Computed values

monoclinic AgSn2Sb3 (Cc, monoclinic)
functional: Meep, on r2SCAN+rVV10
contrast for dense lines and spaces on the mask: 93.0 %
best focus (BF) difference between two pitches on the photomask: 14.7 nm

Ga5Se8 (F-43m)
functional: Meep, on r2SCAN+rVV10
contrast for dense lines and spaces on the mask: 95.6 %
best focus (BF) difference between two pitches on the photomask: 5.6 nm

HfIrAs (Pnma)
functional: Meep, on r2SCAN
contrast for dense lines and spaces on the mask: 98.3 %
best focus (BF) difference between two pitches on the photomask: 6.2 nm

hexagonal HgTaS2 (P-6m2, hexagonal)
functional: Meep, on r2SCAN+rVV10
contrast for dense lines and spaces on the mask: 99.0 %
best focus (BF) difference between two pitches on the photomask: 6.5 nm

rhombohedral Ca3La6BiP2S6 (R-3, rhombohedral)
functional: Meep, on r2SCAN
contrast for dense lines and spaces on the mask: 97.7 %
best focus (BF) difference between two pitches on the photomask: 5.5 nm

tetragonal MnOsAl3 (P4/mmm, tetragonal)
functional: Meep, on r2SCAN
contrast for dense lines and spaces on the mask: 94.8 %
best focus (BF) difference between two pitches on the photomask: 5.8 nm

A15 Nb3Bi
functional: Meep, on r2SCAN
contrast for dense lines and spaces on the mask: 93.7 %
best focus (BF) difference between two pitches on the photomask: 7.3 nm

TaNb2O3 (P4/mmm)
functional: Meep, on r2SCAN
contrast for dense lines and spaces on the mask: 97.3 %
best focus (BF) difference between two pitches on the photomask: 6.5 nm

tetragonal TiTaB2 (I4_1md, tetragonal)
functional: Meep, on r2SCAN
contrast for dense lines and spaces on the mask: 96.4 %
best focus (BF) difference between two pitches on the photomask: 5.5 nm

tetragonal Re2OsAl2 (I4/mmm, tetragonal)
functional: Meep, on r2SCAN
contrast for dense lines and spaces on the mask: 94.5 %
best focus (BF) difference between two pitches on the photomask: 7.0 nm

hexagonal NiWN2 (P6_3/mmc, hexagonal)
functional: Meep, on r2SCAN
contrast for dense lines and spaces on the mask: 97.7 %
best focus (BF) difference between two pitches on the photomask: 5.8 nm

hexagonal TaWAs2 (P-6m2, hexagonal)
functional: Meep, on r2SCAN
contrast for dense lines and spaces on the mask: 94.2 %
best focus (BF) difference between two pitches on the photomask: 4.7 nm

tetragonal ReRu2Al3Ge2 (P4mm, tetragonal)
functional: Meep, on r2SCAN
contrast for dense lines and spaces on the mask: 95.7 %
best focus (BF) difference between two pitches on the photomask: 5.0 nm

tetragonal HfCuSi (I4/mmm, tetragonal)
functional: Meep, on r2SCAN
contrast for dense lines and spaces on the mask: 94.9 %
best focus (BF) difference between two pitches on the photomask: 6.0 nm

hexagonal LiIr2SnSi2 (P6_3/mmc, hexagonal)
functional: Meep, on r2SCAN
contrast for dense lines and spaces on the mask: 97.1 %
best focus (BF) difference between two pitches on the photomask: 5.2 nm